vdW-DF-cx run on InAlSe3 (No. 12), at 3 GPa finished: volume = 24.6 Å³/atom